CaGa₂Te₄ (space group Cccm) was studied in r2SCAN and r2SCAN+rVV10, where its ωLO,max equals 225 cm-1.
SrTeS₃ (space group Pna2₁) was studied in r2SCAN and r2SCAN+rVV10, where its ωLO,max equals 372 cm-1.
NiSbF₅ (space group P-1) was studied in r2SCAN+U and HSE06, where its ωLO,max equals 570 cm-1.
Within r2SCAN+U and HSE06, Ni₃Fe₄(PO₄)₆ (space group P-1) is found to have an ωLO,max of 1249 cm-1.